Simulation summary

Pt2NiSi2 (P3m1, No. 156) | PET-OMat-S (machine-learned potential) (remark: without LO-TO splitting) | highest zone-center phonon 376 cm⁻¹
ordered Hf0.8Zr0.2Fe (P4/mmm, No. 123) | r2SCAN | density of states within about 0.2 eV of the Fermi level 0.410 states/eV per atom
Fe2Pt2Ni3 (Cmmm), +1% uniaxial strain along [100], other dimensions held | BEEF-vdW | calculated band gap 0.00 eV
HfZr3Se6Te2 (P3m1), at 3 GPa | r²SCAN+D3(BJ) | volume 24.8 Å³ per atom